Calculated properties

## BH3* dissociation to BH2* + H* at the (111) surface of platinum
harmonic transition-state theory on r2SCAN+rVV10//rev-vdW-DF2 results
remark: the same calculation in rev-vdW-DF2 missed its lab check on barriers; the saddle is mainly another motion than the bond's breaking; further bonds break past the saddle
log10 of the rate constant of the forward reaction in s⁻¹ at 200 °C: 12.7
log10 of the rate constant of the forward reaction in s⁻¹ at 300 °C: 12.8
log10 of the rate constant of the forward reaction in s⁻¹ at 400 °C: 12.9
log10 of the reverse rate constant in s⁻¹ at 300 °C, per site at unit coverages: 10.1
log₁₀ of the surface reaction probability per collision from the gas phase at 300 °C: 0.0

## a-Ga2O3, O atom (neighbours Ga at 1.75 Å (which has 4 O), Ga at 1.80 Å (4 O); 2.48 Å from the defect) at an O vacancy holding two H (charge 0; as two H on metals; the missing O was bonded to 3 Ga; nearest metals Ga at 1.9 Å, Ga at 2.2 Å, Ga at 2.6 Å, Ga at 2.7 Å and Ga at 2.9 Å)
HSE06 on r2SCAN geometries results
remark: such values missed their lab check; a learned potential made the glass
¹⁷O QCC (C_Q): -6.78 MHz
asymmetry ηQ of the quadrupole coupling tensor: 0.71

## CH3NC(CH3)N adsorbed on the (010) surface of NiSi with mixed Ni/Si termination (lattice parameters b < a < c)
rev-vdW-DF2 results
nearest-neighbour N_ads–Ni_surf distance: 1.96 Å
nearest-neighbour N_ads–Si_surf distance: 1.83 Å
maximum C-N bond length within the adsorbate: 1.46 Å
length of the C–C bond in the adsorbed state: 1.50 Å

## decomposition of adsorbed Mo(NH3)(PF3)2 to adsorbed Mo(PF3)2 and NH3 over the Mo/N-terminated (001) surface of β-Mo2N
harmonic transition-state theory on rev-vdW-DF2 results
remark: this method missed its lab check on barriers
log10 of the rate constant of the forward reaction in s⁻¹ at 200 °C: 5.6
log10 of the rate constant of the forward reaction in s⁻¹ at 300 °C: 7.0
log10 of the rate constant of the forward reaction in s⁻¹ at 400 °C: 7.9

## non-crystalline In-Ga oxide of metal composition In:Ga = 1:1, O atom (bonded to 1 In and 2 Ga; 3.71 Å from the defect) at interstitial H (charge -1; as a hydroxyl; nearest metals In at 2.4 Å, Ga at 2.6 Å, In at 2.8 Å, Ga at 3.1 Å and Ga at 3.3 Å)
DFT-r2SCAN results
remark: not checked against measurements; a learned potential made the glass; metals trap two of the electrons, and in HSE06 such forms are almost never as stable as charge +1; without the cell's charged background, about 0.2 eV higher per unit of positive charge; with the core hole its sign may differ
initial-state O 1s core-level binding energy shift relative to the O average in the defect-free film: 0.13 eV
initial-state ΔBE(O 1s) vs. the same atom without the defect: 0.29 eV

## aqueous cleavage of the Si-O bond of SiF-O at a corner of the prism Si6O9, on the edge between its two triangles, whose other corners bear H (a cluster model of SiO2) by water, 3 additional explicit water molecules, pure water, associative mechanism
ωB97M-V/C-PCM//B3LYP-D4 results
remark: this method missed its lab check
relative Gibbs energy of the pre-reactive complex (25 °C, separated reactants as zero): 25.5 kJ mol⁻¹
G(TS1) − G(separated reactants) for Si–O formation at 25 °C: 42.0 kJ mol⁻¹
Gibbs energy change from the separated reactants to the first intermediate (adduct) at 25 °C: 37.5 kJ mol⁻¹
relative free energy of the second transition structure (H transfer) at 25 °C, with the sum of the isolated reactants set to zero: 55.8 kJ mol⁻¹
Gibbs energy ΔG of the 2nd intermediate (addition complex) relative to the infinitely separated reactants at 25 °C: 55.0 kJ mol⁻¹
Gibbs free energy of TS3 (2 H transfers) relative to the separated reactants at 25 °C: 65.9 kJ mol⁻¹

## bare rhodium (111) substrate, band of the Mo-O stretch of O bonded to Mo (one mode per cell) at the reacting site after the step MoO2Cl* → MoO2* + Cl* (earlier: MoO2Cl2 dissociates at its bond to Cl), lateral cell size 1.0 nm²
rev-vdW-DF2 results
remark: not checked against measurements; the product may have lower forms
IR intensity per cell with the field normal to the surface: 74 km/mol

## Se vacancy with added NH near the interface of amorphous HfO2 on monolayer WSe2, 1.6 Å from interface 1 in monolayer WSe2
HISS results
remark: one site in one model; not checked against measurements
passivation reaction energy (negative if exothermic) exchanging atoms with N2 molecules and H2 molecules (Fermi level at mid-gap of monolayer WSe2): -3.03 eV
passivation reaction energy (negative if exothermic) from NH3, releasing H2 (Fermi level at mid-gap of monolayer WSe2): -1.81 eV

## one Pb atom on free-standing monolayer 1H-WSe2 with O in place of one Se of the upper face
HSE06+rVV10 on r2SCAN+rVV10 geometries results
remark: not checked against measurements; assumes that the spin changes freely
top-to-bottom penetration barrier (Eb) from the as-landed adsorbed state: 5.55 eV
permeation barrier through the sheet from the lower side, relative to the adsorption site where the atom lands: 5.32 eV

## distorted cubic TaN(100) without adsorbates, surface N atom (bonded to 4 Ta, and to Zr of the adsorbate; 0.2 Å above the adsorbate-free surface's top heavy atom) beside intact adsorbed Zr(NEtMe)4, coverage 0.65 × 10¹⁴ cm⁻²
PBEsol ΔSCF on r2SCAN+rVV10 geometries results
remark: its lab check passed, but had no case like this; the thin slab distorts; the surface is metastable, as it has a lower form; the slab is probably too thin, so it may be 0.4 eV off
N 1s binding energy (referenced to the Fermi level, calibrated to one measured line): 397.94 eV
N 1s relative binding energy (substrate line set to zero): -0.70 eV

## rutile GeO2, substitutional Cu impurity at the Ge site (CuGe), charge +1, spin 2, about C2v symmetry, nucleus: Cu with 6 O at 1.90 to 1.98 Å, part of the defect and with the most spin
DFT-HSE06 results
remark: transition-metal guests' couplings missed their lab check; much of the isotropic part may be the PAW potential's error; the orbital term is left out, and may be large
smallest-magnitude principal value of the ⁶³Cu hyperfine tensor: -144 MHz
⁶³Cu hyperfine A-tensor eigenvalue with the second-largest absolute value: -159 MHz
⁶³Cu principal hyperfine coupling constant (largest in magnitude): -177 MHz
core-polarization contribution to the isotropic hyperfine coupling constant of ⁶³Cu: -84.7 MHz

## Ag at the (11-24)[1-100] symmetric tilt grain boundary in hcp Ru, solute concentration per unit boundary area: 1.55 nm⁻²
DFT-PBEsol results
remark: the same calculation in r2SCAN missed its lab check
lowest segregation energy E_seg,min with respect to the most stable solute site in bulk Ru (negative if bound): -1.20 eV